Computed values

crystal, system, theory, remark, ¹⁷O quadrupole coupling C_Q (eQV_zz/h) [MHz]
amorphous InGaZnO₄ with a low mass density of 4.75 g cm⁻³, "O atom (bonded to 1 In, 1 Ga and 1 Zn at 1.80 to 2.10 Å), defect-free, quenched sample 4", LAK on r2SCAN geometries, such values missed their lab check; a learned potential made the glass, 4.23